DFT results

Formula & Space group & Case & Theory & S (AMSET, n$_e$ = 10¹⁹ cm⁻³, T = 600 K) [μV K⁻¹] & n-type PF_max at 600 K calculated with AMSET [μW/(cm K²)] & AMSET-calculated best-axis power factor (PF) at 600 K, maximized over electron concentration [μW/(cm K²)] & AMSET n-type PF_best/PF_worst at 600 K and the optimal doping for the best axis & Peak n-type ZT at 600 K with an assumed lattice thermal conductivity \\
\hline
GaMg$_2$PN$_4$ & Pc, no. 7 & temperature: 600, bands: hse06, carriers: electrons, doping: 19 & AMSET without the carriers' screening of phonons (r2SCAN's bands fitted to HSE06's, with spin-orbit coupling) & -215 & 2.8 & 3.0 & 1.1 & 0.15 \\